First-principles data

Formula  Symmetry  Method  Result
wolframite InTaO4  P2/c  r²SCAN+rVV10  formation energy -2.68 eV/atom
Ba$_{2}$MnS$_{3}$  #62  r²SCAN with the gap of HSE06, with independent particles  film's extinction coefficient k at 248 nm 0.87; film's refractive index n at 248 nm 2.64